DFT results

Task: estimate the RPBE//rev-vdW-DF2 result for the net deposition reaction TiI₄ (g) + 4 SiH₂Cl₂ (g) -> TiSi₂ (s) + 2 SiI₂ (g) + 8 HCl (g) (remark: this method missed its lab check, putting depositions too far uphill).
Answer: ΔE_elec of reaction 8.44 eV, ΔG_rxn (200 °C, each gas at 1 bar) 5.11 eV, ΔG_rxn (300 °C, each gas at 1 bar) 4.46 eV and ΔG_rxn (400 °C, each gas at 1 bar) 3.81 eV

Task: estimate the rev-vdW-DF2 with spin-orbit coupling result for monolayer SnS2 on a polar monolayer of α-In2Se3-type Ga2S3 (1×1 on 1×1 cells, the polar layer strained to fit, the polar layer's dipole away from SnS2, which lies on its sixfold side) (remark: not checked against measurements).
Answer: top of the valence band at 0.28 of the distance from Γ to M referred to the vacuum level above -6.937 eV, layer-resolved VBM weight (layer 1, numbered bottom to top) 10 %, layer-resolved VBM weight (layer 2, numbered bottom to top) 90 %, conduction band minimum at Γ relative to the top vacuum level -5.542 eV, fraction of the CBM probability density in layer 1 from the bottom 94 % and fraction of the CBM probability density in layer 2 from the bottom 6 %

Q: What does r2SCAN give for an O atom (bonded to 2 Ga and 2 Zn; 2.96 Å from the defect) at an O vacancy (charge +2; the missing O was bonded to 2 Ga and 2 Zn; nearest metals Ga at 2.1 Å, Zn at 2.4 Å, Zn at 2.8 Å, Ga at 3.0 Å and Zn at 3.4 Å) in amorphous GaZnO_x (Ga/Zn = 1/2) (remark: such values missed their lab check; a learned potential made the glass; includes a lasting rearrangement of the glass)?
A: The C_Q (e²qQ/h) of ¹⁷O is -3.13 MHz and the asymmetry parameter of the nuclear quadrupole interaction is 0.62.

Q: What does HISS + one-dimensional multiphonon theory with HSE06 coupling give for Sc on Ga's site next to a vacancy of Ga in wurtzite GaN [P63mc] (net spin 2 μB at charge -1 and 1 μB at charge -2) (remark: from an extrapolated curve; such values missed their lab check badly, and real capture can be far faster)?
A: The electron-capture cross section of the -1 charge state at 300 K, direct multiphonon process is 4.5e-22 cm².

Q: What does PBEsol + Boltzmann transport with electron-phonon scattering give for TaPd [P4/nmm] (remark: the same calculation in r2SCAN missed its lab check on Hall coefficients for a constant mean free path; so anisotropic that a polycrystal's value can lie far from the mean)?
A: The ordinary Hall coefficient R_0 at 295 K in a weak field parallel to a (negative for electron-like carriers) is 2.84 ×10⁻¹⁰ m³/C, the low-field ordinary R_H (295 K, H ∥ c) is 0.079 ×10⁻¹⁰ m³/C, the direction-averaged ordinary low-field Hall coefficient R_H at 295 K (negative for electrons) is 1.92 ×10⁻¹⁰ m³/C and the phonon-limited Hall mobility at 295 K from direction-averaged transport coefficients is 13 cm²/(V s).

Q: What does DD-RSH-CAM give for substitutional aluminum on the gallium site in corundum-type gallia (remark: a charge may not be stable; the host's gap may be too wide)?
A: The (+/0) defect level above the top of the valence band is 1.44 eV and the (+/0) defect level below the bottom of the conduction band is 4.46 eV.

Q: What does r2SCAN+rVV10 give for a 5-atom Ti cluster on monolayer WSe2 (unreacted with the surface) (remark: this method missed its lab check; rests on an intact structure that is metastable against reacting with the surface)?
A: The energy of the heaped or upright form less the flat-lying form is -0.89 eV.

Task: estimate the r2SCAN on HSE06 geometries result for substitutional hafnium on the silicon site adjacent to a native oxygen interstitial in low quartz (silicon dioxide) (charge state -1, total spin 1/2, approximate point group C1).
Answer: total spin population on the Hf atoms -0.02 electrons, total spin population on the O atoms 1.03 electrons and total spin population on the Si atoms -0.01 electrons